Computed values

Within r²SCAN+rVV10, the reaction Sc(HCOO)3* → Sc vacancy + Sc(HCOO)3(g) at a top Sc atom (originally bonded to 6 F) on hexacoordinate site on the (100) face of ScF3 (1.62 nm² cell) (remark: not checked against measurements; a state may be metastable; includes a rearrangement of the surface; the vacancy's form may be peculiar to r2SCAN+rVV10) is found to have an etch product desorption energy of 5.02 eV.

The reaction Zr(py)2* + 4 F* → Zr vacancy + ZrF4(py)2(g) (py = pyridine) at a top Zr atom (originally bonded to 6 F; already out on the surface, 6.4 Å from its lattice site) on fluorinated monoclinic ZrO2(-111), with 18.0 F per nm² (in a rebuilt form of the surface, 1.33 nm² cell) was studied in ωB97M-V//r²SCAN+rVV10 (remark: not checked against measurements; crowded by its periodic images; includes a rearrangement of the surface; the surface has many rebuilt forms, and lower ones may exist; the surface is metastable, as it has a lower form), where its etch product desorption energy equals 4.02 eV.

The reaction Al(NH2)2* + F* → AlF(NH2)2(g) at the added Al atom (originally bonded to 5 F) on defective α-AlF3(01-12) surface with one AlF3 added as an ad-unit (1.92 nm² cell) was studied in rev-vdW-DF2//r²SCAN+rVV10 (remark: not checked against measurements), where its etch product desorption energy equals 4.01 eV.

Within rev-vdW-DF2//r²SCAN+rVV10, the reaction CoCl2(PMe3)* + 2 H* (on O) → Co vacancy holding 2 H + CoCl2(PMe3)(g) at a top Co atom (originally bonded to 5 O) on bare CoO(100) (1.42 nm² cell) (remark: not checked against measurements; a structure isn't fully relaxed; another spin state is close in energy; includes a rearrangement of the surface; its electronic state is in doubt) is found to have an etch product desorption energy of 2.96 eV.

The reaction YCl3(py)2* + 3 H* (on O) → Y vacancy holding 3 H + YCl3(py)2(g) (py = pyridine) at a top Y atom (originally bonded to 5 O) on bare bixbyite Y2O3(111) (1.94 nm² cell) was studied in RPBE//r²SCAN+rVV10 (remark: not checked against measurements; a state may be metastable), where its etch product desorption energy equals 2.65 eV.

The reaction Zr(NH3)2* + 4 F* → Zr vacancy + ZrF4(NH3)2(g) at a top Zr atom (originally bonded to 6 F) on a-ZrF4 (1.39 nm² cell) was studied in rev-vdW-DF2//r²SCAN+rVV10 (remark: not checked against measurements; one site of one small amorphous model), where its etch product desorption energy equals 3.26 eV.

The reaction In(NH2)2* + F* → In vacancy + InF(NH2)2(g) at a top In atom (originally bonded to 3 O and 3 F) on surface-fluorinated bixbyite In2O3(111) (F coverage: 3.4 atoms/nm²) (1.78 nm² cell) was studied in HSE06-D3(BJ)//r²SCAN+rVV10 (remark: not checked against measurements), where its etch product desorption energy equals 5.78 eV.

The reaction Ba(HCOO)* + F* → Ba vacancy + BaF(HCOO)(g) at a top Ba atom (originally bonded to 7 F) on BaF2(111) (1.48 nm² cell) was studied in rev-vdW-DF2//r²SCAN+rVV10 (remark: not checked against measurements), where its etch product desorption energy equals 5.03 eV.

Within HSE06-D3(BJ)//r²SCAN+rVV10, the reaction AlCl3(NMe3)2* + 3 H* (on O) → Al vacancy holding 3 H + AlCl3(NMe3)2(g) at a top Al atom (originally bonded to 3 O) on adsorbate-free α-Al2O3(0001) (1.37 nm² cell) (remark: not checked against measurements; a state may be metastable) is found to have an etch product desorption energy of 2.14 eV.

The reaction La(tfac)3* + 3 H* (on O) → La vacancy holding 3 H + La(tfac)3(g) (tfac = trifluoroacetylacetonate) at a top La atom (originally bonded to 6 O) on bare hexagonal La2O3(0001) (1.20 nm² cell) was studied in rev-vdW-DF2//r²SCAN+rVV10 (remark: not checked against measurements; crowded by its periodic images), where its etch product desorption energy equals 3.72 eV.

The reaction Ca(OCH3)* + F* → Ca vacancy + CaF(OCH3)(g) at a top Ca atom (originally bonded to 7 F) on (111) CaF2 (1.52 nm² cell) was studied in RPBE//r²SCAN+rVV10 (remark: not checked against measurements), where its etch product desorption energy equals 4.54 eV.

The reaction Cu(SCH3)* → Cu vacancy + Cu(SCH3)(g) at a top Cu atom (originally bonded to 3 Cl) on (110) CuCl (1.60 nm² cell) was studied in ωB97M-V//r²SCAN+rVV10 (remark: not checked against measurements; the whole slab distorted, so it may not be the real surface), where its etch product desorption energy equals 3.47 eV.